Compound  Symmetry  System  Functional  Formation energy per atom [eV/atom]
ZnTi2GeS6  Pm  -  r2SCAN+rVV10  -1.11
iron mononitride  P42/mnm, no. 136  -  r²SCAN  -0.09
Ru3O8  P21/c  -  r²SCAN  -0.94
La5Cu4GaAl15  I4mm, no. 107  -  r²SCAN  -0.51
Ta2VN5  Cmcm  -  r²SCAN  -1.02
NiGaSe2  I-42d, no. 122  -  rev-vdW-DF2  -0.35
TiW4Si3  I4/mcm  -  r²SCAN  -0.32
La2GaP3  Pnma  no spin  r2SCAN+rVV10  -1.34
Mg3FeInN4  P3m1, no. 156  -  r²SCAN  -0.51
CuHg3AlO5  P21/c, no. 14  -  r2SCAN+rVV10  -1.15
Ba3La2Sb4  I4/mmm, no. 139  -  r²SCAN  -1.12
Ni3PdO4  Cmmm  -  r²SCAN  -0.87
MgZrSe3  P21/m, no. 11  -  r2SCAN+rVV10  -1.52
HfNbFe3Al  R3m, no. 160  -  r²SCAN  -0.26
Be3AlCrVO8  P21/m  -  r2SCAN+U  -2.79
LaTiVO6  P-1, no. 2  spin-paired calculation  r²SCAN  -3.27